DFT results

[r²SCAN on r²SCAN+rVV10 geometries] bare Cu(100), surface Cu atom (bonded to 8 Cu, and to N of the adsorbate; 0.1 Å above the adsorbate-free surface's top heavy atom; one of 3 alike) beside intact adsorbed N2O, coverage 0.99 per nm² (remark: at best metastable, as a reacted form is lower): Bader charge on Cu in the ground state = 0.22 e, final-state Bader charge of Cu, including the core-hole charge = 0.69 e, initial-state Cu 2p3/2 CLS range over like atoms (max − min) = 0.26 eV
[r²SCAN on r²SCAN+rVV10 geometries] Cu2O(111) (clean surface), surface Cu atom (bonded to H and O, and to Si of the adsorbate; 0.6 Å below the adsorbate-free surface's top heavy atom; one of 2 alike) beside reacted Si2H6 (split into SiH3 (on Cu and O) and SiH3 (on Cu)), adsorbed at a surface density of 0.81 × 10¹⁴ per cm² (remark: another termination may be more stable; the surface is metastable, as it has a lower form; includes a rearrangement of the slab; other products may be lower): Bader charge on Cu in the ground state = 0.35 e, final-state Bader charge of Cu, including the core-hole charge = 0.91 e, initial-state Cu 2p3/2 CLS range over like atoms (max − min) = 0.06 eV
[DFT-r2SCAN] Ru (P63/mmc, No. 194), substitutional copper atom, supercell size: 96 sites: q_Bader(Cu) = 0.06 e, minimum Cu-Ru distance = 2.65 Å, Cu off-site displacement = 0.00 Å, Cu coordination number (CN) = 12, V_rel = -1.2 Å3, minimum principal value of the elastic dipole tensor P_ij = -2.9 eV